Calculated properties

## diffusion of the pair of substitutional Cl and a vacancy on Ni sites along the Σ5 (210)[001] symmetric tilt grain boundary in CsCl-type NiAl
DFT (r2SCAN) results
remark: not checked against measurements
segregation energy from the same defect in bulk NiAl (negative if bound): -1.79 eV